Simulation summary

## isolated neutral Ta–Au diatomic system, state: lowest found, energy reference: free atoms
scalar-relativistic PBE0 results
remark: not checked against measurements
interatomic potential energy U(r) at r = 0.45 Å: 7601.6 eV
interatomic potential energy U(r) at r = 0.5 Å: 5340.4 eV
interatomic potential energy U(r) at r = 0.6 Å: 2705.9 eV
interatomic potential energy U(r) at r = 0.7 Å: 1484.1 eV
interatomic potential energy U(r) at r = 0.8 Å: 850.1 eV
interatomic potential energy U(r) at r = 0.9 Å: 502.0 eV

## layered hexagonal (held flat) GaN with As on 8.33% of the anion sites, Ga₄₈N₄₄As₄ supercell, cell shape and volume relaxed to zero stress
r2SCAN+rVV10 results
CN_eff(Ga): 2.9
mean bond length around Ga: 1.918 Å
CN_eff(N): 3.1
mean bond length around N: 1.909 Å
CN_eff(As): 4.6
mean bond length around As: 2.319 Å

## cubic BN, Na in an interstitial position (Naᵢ), defect charge +1, conc. 1E20 cm-3, temp. 300 K, relaxation-time approx., w/o free-carrier scattering
r2SCAN + T-matrix and Boltzmann transport results
remark: this method missed its lab check on dopants that give free carriers; the defect's scattering is probably a little low
phonon frequency at 50% thermal conductivity accumulation: 5.2 THz
phonon mean free path at 50% cumulative thermal conductivity: 790 nm

## bare Cu(111), full inhibitor layer of diethyl sulfide (bound by Et2S → C4H9S* + ½ H2), 1.48 nm² cell, 2.7 molecules per nm²
optB88-vdW//r2SCAN+rVV10 results
remark: r2SCAN+rVV10 missed its lab check on layers' densities and losses; the full layer is unfavourable at 200 °C and 100 Pa
average ΔE of reaction per molecule: -0.09 eV
reaction energy for refilling the vacancy left by the most weakly bound molecule: -0.05 eV

## BuPO3H2 adsorbed on Ru(0001), with a quarter layer of O in hcp hollows (2×2), molecularly adsorbed at 0.57 per nm²
vdW-DF2 results
shortest bond from adsorbate O to surface Ru: 2.17 Å

## amorphous HfO₂ with 6.7 OH/nm², (cyclopentadienyl)tris(dimethylamido)hafnium adsorbed on a full inhibitor layer of butyltrihydroxysilane (bound by Si(nBu)(OH)3 + OH* → SiC4H11O3* + H2O; 4.2 per nm²), less one molecule per cell,, 1.19 nm² periodic slab model
transition-state theory on rev-vdW-DF2//r2SCAN+rVV10 results
remark: not checked against measurements; one patch of a glass that a learned potential made; the reference layer relaxed to a lower form; with estimated vibrations
Arrhenius activation energy of molecular desorption at 250 °C: 0.66 eV
common logarithm of k_des in s⁻¹ for the molecularly adsorbed species leaving intact at 150 °C: 11.2
common logarithm of k_des in s⁻¹ for the molecularly adsorbed species leaving intact at 250 °C: 12.7

## (100) slab in vacuum with 6 cation layers cleaved from bulk rock-salt MgO (space group Fm-3m), clean surface
one-shot HSE06 on r2SCAN+rVV10 orbitals and geometries results
remark: this method missed its lab check; the k-mesh can miss a band edge
ionisation potential from the bulk valence band maximum averaged over the two faces: 6.24 eV

## gas-phase negative ion formation via e⁻ + SnFCl → SnCl⁻ + F
CCSD(T)//ωB97X-D3(BJ) results
remark: not checked against measurements
0 K thermochemical threshold energy: 3.75 eV